Computed values

[LAK on r2SCAN geometries] amorphous InGaZnO4 of low density (5.53 g/cm³), O atom (bonded to 1 In, 1 Ga and 1 Zn at 1.80 to 2.17 Å), defect-free, quenched sample 4 (remark: such values missed their lab check; a learned potential made the glass): ¹⁷O quadrupole coupling constant (C_Q) = 4.45 MHz